First-principles data

Compound	Space group	Case	Method	Result
CaPt2In7	I4/mmm	-	PBEsol	DOS near EF (about ±0.4 eV) 0.358 states/eV per atom
RbMg4Sb3	R-3m	neutral Mg vacancy (3-fold site), 32-atom cell	LDA	calculated maximum bandgap in the neighbourhood of the Fermi energy 0.408 eV; calculated energy separation between the highest filled and lowest empty states 0.000 eV
SnGeO4	C2/m	(001) surface, 22.3 Å film	r2SCAN	E_vac − E_VBM 8.63 eV
Ca2Zn3In	Cm	substitutional Ag impurity at the In site, 1 in 4	r2SCAN	DOS near EF (about ±0.4 eV) 0.471 states/eV per atom